Computed values

- reaction Ta((CH3)3CN)(N(CH3)2)2(NH2)* → Ta((CH3)3CN)(HN(CH3)2)(N(CH3)2)(NH)* on N-terminated ε-TaN(10-11): harmonic transition-state theory on optB88-vdW//rev-vdW-DF2 (remark: the same calculation in rev-vdW-DF2 missed its lab check on barriers; the barrier may be far too high, as the path may not begin at the reactant's lowest pose) log₁₀ of the forward rate constant k_f (s⁻¹) at 200 °C 0.4, log₁₀ of the forward rate constant k_f (s⁻¹) at 300 °C 2.6, log₁₀ of the forward rate constant k_f (s⁻¹) at 400 °C 4.2
- diffusion of the interstitial F along the Σ5 (310)[001] symmetric tilt grain boundary in CsCl-type RhAl: DFT-PBEsol (remark: not checked against measurements) activation energy for migration along [001] 0.78 eV, activation energy for migration along [1-30] 2.79 eV, excess migration barrier over bulk for the easiest direction 0.29 eV, migration barrier in the easiest direction minus the bulk's, plus the segregation energy -2.75 eV
- hexagonal lanthanum oxide, germanium at the lanthanum position adjacent to germanium at the lanthanum position, charge +1, spin 1/2, about C1 symmetry, nucleus: O with 1 Ge at 1.79 Å and 2 La at 2.44 to 2.45 Å, 2.74 Å from the atom with the most spin: r2SCAN on HSE06 geometries (remark: this charge is never the stable one) eQV_zz/h at the ¹⁷O nucleus -4.31 MHz, integrated spin magnetization in the atom's Voronoi volume 0.056 electrons
- α-Al2O3 [R-3c], Se on O's site, charge +4, Se relaxed off the site, like an interstitial beside a vacancy, no free-carrier scattering, 1e20 defects/cm³, 300 K, relaxation-time approximation: PBEsol (partly with r2SCAN force constants) + T-matrix and Boltzmann transport (remark: the same calculation in r2SCAN missed its lab check on dopants that give free carriers; the defect's scattering is probably a little low) cut-off frequency below which phonon modes account for 50% of the lattice heat conduction 3.5 THz, Λ_ph at 50% cumulative κ_ph 48 nm
- alpha-quartz silica, boron at the silicon position adjacent to sulfur at the oxygen position, charge +2, spin 1/2, about C1 symmetry, nucleus: O with 1 S at 1.58 Å and 1 Si at 1.74 Å, 1.58 Å from the atom with the most spin: DFT-HSE06 principal component of A(¹⁷O) with the smallest absolute value 9.80 MHz, ¹⁷O principal hyperfine coupling constant (middle by magnitude) 10.6 MHz, ¹⁷O A-tensor eigenvalue of largest magnitude -89.3 MHz, core contribution to the ¹⁷O Fermi contact term 27.5 MHz
- a-Ga2O3, O atom (neighbours Ga at 1.84 Å (which has 4 O), Ga at 1.86 Å (4 O), Ga at 1.89 Å (4 O); 3.93 Å from the defect) at an O vacancy holding one H (charge 0; as H on metal; the missing O was bonded to 3 Ga; nearest metals Ga at 1.5 Å, Ga at 2.0 Å, Ga at 3.0 Å, Ga at 3.2 Å and Ga at 3.3 Å): DFT-r2SCAN (remark: a learned potential made the glass; this form is never the stable one in HSE06) integrated s spin density within the atom's PAW sphere 0.009 electrons, p-orbital spin population in the atom's PAW sphere 0.070 electrons
- wet-etch step in which aqueous OH⁻ breaks the Zn-S bond of the ZnS cluster model Zn(OH)(H2O)2-SH, 3 further explicit waters, etchant at 1 mol/L, hydrolysis: LC-ωPBE-D3(BJ)/SMD//B3LYP-D4 (remark: this method missed its lab check; the metal has fewer neighbors than in many solids, so may react far more easily than its film; the metal may hold too few waters; ωB97M-V's barriers on metals are below measured ones) Gibbs energy of activation at 25 °C taken as the largest increase from the reactants or any preceding minimum 62.7 kJ mol⁻¹, log10(k_Eyring/s⁻¹) per bond at 25 °C with 1 mol/L etchant 1.8
- amorphous mixed oxide of indium, gallium and zinc in the atomic proportions 1:4:1, Ga atom (neighbours O at 1.87, 1.90 and 1.90 Å; nearest metal Ga at 3.03 Å; 1.72 Å from the defect) with the most spin in its sphere at an O vacancy with one H 2.3 Å away (charge 0; as H on metal; the missing O was bonded to 1 In and 2 Ga; the metals nearest to the vacant site are Ga at 1.7 Å, Ga at 2.0 Å, In at 2.2 Å, Zn at 3.1 Å and Ga at 3.2 Å): DFT-r2SCAN (remark: not checked against measurements; a learned potential made the glass; this method's Ga and In couplings were 30 to 70% too small in two measured radicals; the isotropic part lacks core polarization; this form is never the stable one in HSE06) ⁶⁹Ga isotropic hyperfine coupling constant 3015 MHz, ⁶⁹Ga hyperfine tensor eigenvalue closest to zero 2940 MHz, ⁶⁹Ga hyperfine coupling A_yy (intermediate-magnitude principal value) 2942 MHz, ⁶⁹Ga hyperfine principal value (largest in magnitude) 3163 MHz
- cubic yttrium oxide [Ia-3], cobalt at the yttrium position, on the Y site with 6 O neighbours at a mean 2.28 Å, net spin 3 μB at charge -1 and 2 μB at charge -2, in a metastable form at charge -1: DD-r2SCAN (remark: a lower electronic state was found; a real capture probably passes through an excited state; one vibration describes it poorly; such barriers missed their lab check, and real ones can be far lower) electron capture barrier E_b (classical, CCD, initial charge state q = -1) 0.15 eV, Marcus barrier for electron capture in charge state -1 0.09 eV
- interstitial hydrogen within the layer of free-standing single-layer 1T-HfSe2: rev-vdW-DF2 equilibrium charge state at midgap -1 e
- amorphous In-Zn oxide (In:Zn = 1:5), O atom (bonded to 1 In and 3 Zn; 2.41 Å from the defect) at interstitial H (charge -1; as H on metal; nearest metals Zn at 1.6 Å, Zn at 1.6 Å, Zn at 2.6 Å, Zn at 2.7 Å and Zn at 2.9 Å): LAK on r2SCAN geometries (remark: such values missed their lab check; a learned potential made the glass; the structure isn't a minimum in HSE06; usually not the lowest form at this charge; includes a lasting rearrangement of the glass) C_Q(¹⁷O) 5.40 MHz
- rutile SnO2 [P42/mnm], Al on Sn's site next to Ta on Sn's site, charge +1, spin 1/2, about Cs symmetry, nucleus: Al with 6 O at 1.91 to 2.11 Å, part of the defect, 2.03 Å from the atom with the most spin: DFT-HSE06 ²⁷Al quadrupolar coupling constant 5.21 MHz, asymmetry of the EFG tensor 0.65, integrated spin magnetization in the atom's Voronoi volume -0.008 electrons, PAW-sphere s spin population of the atom -0.002 electrons, p-orbital spin population in the atom's PAW sphere -0.004 electrons, d contribution to the site's PAW-sphere spin magnetisation -0.002 electrons